Simulation summary

| Formula | Space group | Functional | Result | experimental value |
|---|---|---|---|---|
| rhombohedral Pb1 S32 Sn15 | R-3m, rhombohedral | r2SCANh | atomic volume 23.7 Å3/atom | - |
| orthorhombic Cl3 Gd1 | Cmcm, orthorhombic | r2SCAN+U, at the ground state's structure | estimated energy separation from the Ce³⁺ 5d state to the conduction band minimum 0.32 eV | - |
| tetragonal double perovskite Sr2GaSbO6 | - | r2SCAN | theoretical density 6.30 g/cm³; formation energy ΔE_cp relative to the most competing phases -13 meV atom⁻¹; E_coh per atom 5.07 eV atom⁻¹ | density = 6.22 g/cm³ (tetragonal) |
| hexagonal As1 Sc2 Se1 | P6_3/mmc, hexagonal | r2SCAN+rVV10 | ΔH_f -1.79 eV atom⁻¹ | - |
| orthorhombic Mg2 S3 Zn1 | Cmc2_1, orthorhombic | r2SCAN+rVV10 | theoretical density 2.71 g/cm³; formation energy ΔE_cp relative to the most competing phases 44 meV atom⁻¹; E_coh per atom 3.84 eV atom⁻¹ | - |
| tetragonal La2 N1 Sb1 | P4/nmm, tetragonal | r2SCAN+rVV10 | net spin moment 0.00 μB/atom | - |
| orthorhombic Pd2 Te1(001) slab | Pnma, orthorhombic | RPBE | DFT (RPBE) adsorption energy for O* 2.236 eV; OOH adsorption energy (RPBE) 4.34 eV; RPBE adsorption energy of O relative to that of OOH -2.10 eV | - |
| triclinic Ag16 Ge7 Hg8 Ru1 S32 | P1, triclinic | r2SCAN | G-modulus 15 GPa; E-modulus 42 GPa | - |
| K2NiF4-type Ba2SnO4(001) slab | - | band alignment (HSE06, as a correction to r2SCAN) | conduction-band discontinuity ΔE_C with respect to GaN (HSE06 hybrid functional) 2.82 eV; HSE06 VBO for holes coming from GaN -1.66 eV; lower of the electron and hole barriers from GaN (HSE06, most stable facet) -1.66 eV | - |
| orthorhombic Fe1 Rb3 S3 | Cmce, orthorhombic | r2SCAN | theoretical density 3.14 g/cm³; formation energy ΔE_cp relative to the most competing phases -22 meV atom⁻¹; E_coh per atom 3.44 eV atom⁻¹ | - |
| cubic O1 Re1 Sc3(110) slab | Pm-3m, cubic | r2SCAN | surface energy 1.34 J m⁻² | - |
| trigonal C2 Cr3 Ga2 V1 | P3m1, trigonal | r2SCAN | G-modulus 120 GPa; E-modulus 288 GPa | - |